{"compound": "In₃Ga₃SSe₅", "system": "Zn_{Ga} (next to 1 In, 2 S and 1 Se) in a sheet, 1/9 substitution", "method": "r2SCAN+rVV10", "total spin moment ms of the cell [μB]": 1, "highest spin magnetic moment among all atomic sites [μB]": 0.139}
{"compound": "LiNbO3-type MgTiO3", "space_group": "R3c", "system": "Cr substituting for Ti, 1 in 8", "method": "DFT-r2SCAN", "total spin moment ms of the cell [μB]": 2}
{"compound": "Sc5InN6", "space_group": "Pmmm", "system": "neutral Sc vacancy (site 2 of 3), 48-atom cell", "method": "r2SCAN+D3(BJ)", "remark": "doubtful: the moment doesn't fit the electron count, so bands are partly filled on this k-mesh", "total spin moment ms of the cell [μB]": 2.334, "highest spin magnetic moment among all atomic sites [μB]": 0.292}
{"compound": "Tl₃AsSe₃", "space_group": "R3m", "system": "neutral V_{As}, 28 atoms per supercell", "method": "DFT (LDA)", "remark": "doubtful", "total spin moment ms of the cell [μB]": 0.254, "highest spin magnetic moment among all atomic sites [μB]": 0.021}
{"compound": "β-KSiH3", "space_group": "Pnma", "system": "neutral H interstitial, 40-atom cell", "method": "TM", "total spin moment ms of the cell [μB]": 1, "highest spin magnetic moment among all atomic sites [μB]": 0.128}
{"compound": "CaV₂O₆", "space_group": "C2/m", "system": "Cr_{V}, 25% Cr doping", "method": "DFT-PBEsol", "total spin moment ms of the cell [μB]": 1, "highest spin magnetic moment among all atomic sites [μB]": 0.738}
{"compound": "TlGeF₂Br", "space_group": "P1̄", "system": "neutral V_{Tl}, 30 atoms per supercell", "method": "DFT (LDA)", "total spin moment ms of the cell [μB]": 1, "highest spin magnetic moment among all atomic sites [μB]": 0.414}
{"compound": "K2TlCl3", "space_group": "Immm", "system": "neutral Cl vacancy (site 2 of 2), 30-atom cell", "method": "DFT-r2SCAN", "total spin moment ms of the cell [μB]": 1, "highest spin magnetic moment among all atomic sites [μB]": 0.144}
{"compound": "scheelite-type BaWO₄", "system": "neutral Fᵢ, 24 atoms per supercell", "method": "r2SCAN+rVV10", "total spin moment ms of the cell [μB]": 1, "highest spin magnetic moment among all atomic sites [μB]": 0.581}
{"compound": "Rb₂KTeH", "space_group": "P4/mmm", "system": "Bi_{Te}, 1/8 substitution", "method": "optB86b-vdW", "total spin moment ms of the cell [μB]": 0.999}
{"compound": "V₄O₃F₅", "space_group": "Imm2", "system": "Zr_{V} (next to 3 F and 3 O), 1/12 substitution", "method": "DFT-HSE06", "total spin moment ms of the cell [μB]": 26}
{"compound": "GaAl₂As₂Sb", "space_group": "P1", "system": "neutral Ga_{As} (site 2 of 4), 48 atoms per supercell", "method": "DFT (LDA)", "remark": "doubtful", "total spin moment ms of the cell [μB]": 0.498, "highest spin magnetic moment among all atomic sites [μB]": 0.142}
{"compound": "ordered MgSe₀.₅Te₀.₅", "space_group": "Cm", "system": "In_{Mg} (site 4 of 4), 1/16 substitution", "method": "DFT-PBEsol", "remark": "doubtful: it relaxed to a cell whose proportions differ from the given one's by over 8%", "total spin moment ms of the cell [μB]": 0.889, "highest spin magnetic moment among all atomic sites [μB]": 0.204}
{"compound": "HfS₃", "space_group": "P2₁/m", "system": "Li_{Hf}, 1/8 substitution", "method": "r2SCAN+D3(BJ)", "total spin moment ms of the cell [μB]": 1, "highest spin magnetic moment among all atomic sites [μB]": 0.174}
{"compound": "ullmannite-type IrSbSe", "space_group": "P2₁3", "system": "Fe_{Ir}, 1/8 substitution", "method": "r2SCAN+rVV10", "total spin moment ms of the cell [μB]": 1, "highest spin magnetic moment among all atomic sites [μB]": 1.542}
{"compound": "VPt3", "space_group": "Pm-3m", "system": "Lu substituting for V, 1 in 8", "method": "DFT-HSE06", "remark": "doubtful", "total spin moment ms of the cell [μB]": 7.818}